We ran r²SCAN+D3(BJ) on 1T-HfS2 (biaxial ε_∥ = +1.5%, (0001) plane) and found that its calculated minimum direct band gap is 2.172 eV.
We ran PBEsol on SnPtBaGe2 (I4mm) and found that its E_f is -0.7 eV atom⁻¹.